Within r2SCAN+U, Lu and V on each other's sites in pyrochlore Lu2V2O7 (charge: 0) is found to have an energy to exchange two nearby atoms of 1.91 eV.
Within r2SCAN, the (001) surface of Pt5AlP (space group P4/mmm) (ending in half a plane of P over 2 Pt) is found to have a work function of 5.55 eV.